DFT results

| Compound | Space group | System | Method | Remark | Result | expt. |
|---|---|---|---|---|---|---|
| Al$_2$GaAs$_3$ | Immm | Si on the Al site (Si$_{\mathrm{Al}}$), 25% Si | MS2 | - | DOS near E$_F$ (about ±0.4 eV) 0.368 states/eV per atom | - |
| TlCsClI(110) surface | P4mm | 13.7 Å film | WC | doubtful: it includes the strain energy of another functional's geometry | surface energy σ 0.09 J/m2 | - |
| rutile SnO$_2$ | - | N on the O site (N$_{\mathrm{O}}$), 1 in 32 | PBE0@PBE | doubtful: the result may have an error that comes from the set-up or the analysis | maximum local spin moment 0.309 Bohr magnetons | - |
| Hf2Ti2VN5 | Imm2 | - | PBEsol | - | enthalpy of formation -1.71 eV/atom | - |
| Al4SiO8 | C2/m | - | rigid-ion Morse (force field) | - | cell volume per atom 9.2 Å^3/atom | - |
| ZnAgPt$_2$(110) surface | P4/mmm | 8.1 Å film | PBEsol | doubtful: it includes the strain energy of another functional's geometry | surface energy σ 1.75 J/m2 | - |
| NaAgTaSbO6 | R3 | - | SevenNet-0 (machine-learned potential) | - | energy relative to the composition-weighted average of Ag$_2$TaSbO$_6$ and Na$_2$TaSbO$_6$ in their R-3 forms -0.403 meV/atom | - |
| Pb$_5$SnGe$_6$Si$_8$ | Pm | - | PET-MAD-S 1.6 (machine-learned potential) | - | compression modulus 57 GPa | - |
| 4H-SiC | P6$_3$mc | neutral C monovacancy (V$_{\mathrm{C}}$) (site 1 of 2), 32-atom cell | HSE06@PBE | - | computed largest spacing between adjacent energy levels near the Fermi level 1.402 eV; computed HOMO-LUMO energy gap ΔE$_{HL}$ 0.312 eV | undoped SiC (4H, P63mc): band gap 3.3 eV (indirect) |
| scheelite-type WPbO$_4$ | - | - | PBEsol | - | conduction-band effective mass 0.97 m0 | - |
| GeBiSbSe4 | R3m | sheet, 1 layer | rSCAN | doubtful | CBM depth below vacuum 5.74 eV | - |
| pyrite-type PtBi2 | Pa-3 | (001) surface, 10.1 Å film | PBEsol | - | vacuum work function 4.07 eV | - |
| zinc-blende SiGe | - | P on the Si site (P$_{\mathrm{Si}}$), 1 in 16 | MACE-MPA-0 (machine-learned potential) | - | substitution energy E$_{sub}$ -0.09 eV | - |
| TiZrN | Pmn2$_1$ | neutral Ti monovacancy (V$_{\mathrm{Ti}}$), 24-atom cell | r²SCAN+rVV10 | - | DOS near E$_F$ (about ±0.4 eV) 0.571 states/eV per atom | - |
| Ag$_2$SrO$_2$ | I4$_1$/amd | - | PBEsol | - | ρ$_{calc}$ 6.794 g/cm^3; average nearest-neighbor distance 2.136 angstrom; a-axis lattice constant 5.595 angstrom; unit-cell edge length c 10.47 angstrom; mean separation ⟨d⟩ between strontium and its 6 closest neighbors 2.671 angstrom | - |
| GaBAsSb | R3m | - | HSE06@PBE | - | computed energy band gap 1.15 eV | - |
| WC-type NbN | - | P on the N site (P$_{\mathrm{N}}$), under -0.5% of biaxial strain in the (0001) plane, 1 in 27 | PW91 | - | DOS near E$_F$ (about ±0.4 eV) 0.132 states/eV per atom | - |
| Bi$_2$SSe$_2$ | R-3m | two-dimensional structure, 2 layers | PBE+D3 | - | energy of cleavage 0.38 J/m2 | - |
| MoN(10-10) surface | P6$_3$/mmc | 4.9 Å film | PBE | doubtful: it includes the strain energy of another functional's geometry | surface energy σ 2.01 J/m2 | - |
| Al2InGa3Sb6 | Cm | neutral In-on-Sb antisite (site 3 of 4), 36-atom cell | r2SCAN | - | average displacement of first-nearest-neighbor atoms away from the defect site -0.011 angstrom; largest displacement of a host atom 0.072 angstrom | - |
| ZnMgO$_2$(001) surface | I4$_1$/amd | 6.5 Å film | HSE06@PBE | - | valence band maximum below the vacuum level 5.93 eV | - |
| SnGe$_2$SiO$_8$ | Pm | - | r2SCAN | - | enthalpy of formation -2.02 eV/atom | - |
| NbCrGe | P-62m | (10-10) surface, 11.6 Å film | PET-OMat-S (machine-learned potential) | - | surface energy σ 2.29 J/m2 | - |
| Al$_3$Ga$_2$InAs$_5$P | Cm | - | GFN1-xTB (tight binding) | - | maximum zone-centre phonon frequency ω$_{max}$ of the modelled cell 407.3 cm^-1; energy relative to the composition-weighted average of InGa$_2$Al$_3$As$_6$ and InGa$_2$Al$_3$P$_6$ in their Cm forms -6.994 meV/atom | - |
| Zn$_2$MgO$_3$ | P6$_3$mc | neutral Zn monovacancy (V$_{\mathrm{Zn}}$) (site 1 of 2), 48-atom cell, from the pure elements | PBEsol | - | energy of formation 5.70 eV | - |
| VMoS$_4$ | P-6m2 | - | rev-vdW-DF2 | - | DOS near E$_F$ (about ±0.4 eV) 0.317 states/eV per atom; DOS spin polarization near E$_F$ -16.99 %; maximum local spin moment 0.645 Bohr magnetons | - |
| MoWO$_6$ | Cmm2 | - | PBEsol | doubtful | average nearest-neighbor distance 1.782 angstrom | - |
| AlScY$_2$O$_6$ | - | (11-20)-oriented film, about 8 Å thick | PBEsol | - | a-axis lattice constant 5.370 angstrom; cell parameter along the b axis 7.661 angstrom; average nearest-neighbor distance 1.965 angstrom; separation of the outermost nuclei along the surface normal 7.147 angstrom | - |
| Ge2CO2 | I-4m2 | - | PBE+D3(BJ) | - | cell volume per atom 12.2 Å^3/atom | - |
| LiBi$_4$Sb$_4$InTe$_{14}$ | P2/m | - | MACE-MPA-0+D3(BJ) (machine-learned potential) | - | Debye temperature derived from elastic moduli 168.1 K | - |
| D023 Al$_3$Zr(100) surface | I4/mmm | 10.0 Å film | PBEsol | - | surface energy σ 1.86 J/m2 | - |
| CoFe$_4$(001) surface | C2/c | 8.8 Å film | PBEsol | doubtful | DOS near E$_F$ (about ±0.2 eV) 1.806 states/eV per atom | - |